| Compound | Space group | Functional | Bulk modulus [GPa] |
|---|---|---|---|
| tetragonal NiIrSi | P4/nmm | DFT-PBEsol | 263 |